[DFT-PBEsol] RuNiCuAl3 in P4mm (remark: without LO-TO splitting): top zone-centre optical mode = 362 1/cm
[DFT-PBEsol] CuRh2 in P-3m1, lattice parameters set to IrRh2 values: density of states N(E) averaged over approximately EF ± 0.2 eV = 1.245 states/eV per atom, average electron speed at the Fermi level = 3.595 10⁵ m/s, Drude plasma energy ħω_p averaged over directions = 6.607 eV, in-plane Drude plasma frequency = 6.915 eV, intraband plasma energy for polarisation parallel to the c axis = 5.946 eV, orientationally averaged ρλ figure of merit = 5.942 10⁻¹⁶ Ω m²
[TPSS] ordered Sn0.25Ge0.75 in P-4m2, (001) in-plane biaxial strain of +1%, no out-of-plane cell relaxation: density of states N(E) averaged over approximately EF ± 0.2 eV = 0.071 states/eV per atom, E_strain = 2.043 meV/atom, mean in-plane stress (negative in compression) = 1.171 GPa
[MS-B86bl] CaCd2ZnTe4 in I-4: formation enthalpy = -0.67 eV per atom
[DFT-HSE06] ordered Cd0.25Hg0.75S0.75Se0.25 in R3m: calculated direct band gap = 0.328 eV
[EV93] BaPb3S4 in Cmmm (remark: doubtful): directionally averaged hole effective mass (harmonic mean) = 0.209 m0
[v2-sregTM] Ba2NiPdO6 in P3m1: effective mass of electrons = 3.00 m0
[DFT-PBEsol] K2TiRuC6 in Fm-3m: formation enthalpy = 1.60 eV per atom
[DFT-HSE06] Zn3Al in C2/m, +1% biaxial strain parallel to (010) (remark: without LO-TO splitting): top zone-centre optical mode = 260 1/cm
[DFT (LDA)] HfZr2 in P-6m2: calculated bandgap energy = 0.00 eV [measured: HfZr2 (phase not stated): band gap = 0 eV (a metal, no gap)]
[SevenNet-0 (machine-learned potential)] SnTiSi2O7 in C2 (remark: without LO-TO splitting): top zone-centre optical mode = 953 1/cm
[SCAN+rVV10] Cd2La2CuAgP4 in Cm, lattice parameters set to Mg2La2CuAgP4 values: calculated bandgap energy = 0.58 eV
[DFT-r2SCAN] Ti2Al in Immm: formation enthalpy = -0.32 eV per atom
[PBE0-1/3] Cd6S3Se2Te in R3m: calculated bandgap energy = 1.89 eV
[DFT-PBEsol] HfSn2 in Cmcm (remark: without LO-TO splitting): top zone-centre optical mode = 178 1/cm
[PET-OMAD-S (machine-learned potential)] LaPdPb in P6_3mc: G_Hill = 18.43 GPa, Hill Young's modulus EH = 50.70 GPa, elastic tensor component C11 = 110.4 GPa, elastic tensor component C12 = 87.13 GPa, elastic tensor component C13 = 52.32 GPa, elastic tensor component C33 = 64.23 GPa